DFT results

Crystal & Symmetry & Case & Method & Remark & Dipolar hyperfine constant T for ⁴⁷Ti (A∥ = a$_{iso}$ + 2T) [MHz] \\
\hline
monoclinic HfO$_2$ & P2$_1$/c & hydrogen interstitial defect complexed with titanium at the hafnium position, charge 0, spin 1/2, about C1 symmetry, nucleus: Ti with 7 O at 2.08 to 2.20 Å and 1 H at 2.20 Å, part of the defect and with the most spin & PBEsol on HSE06 geometries & transition-metal guests' couplings missed their lab check; the orbital term is left out, and may be large & 15.1 \\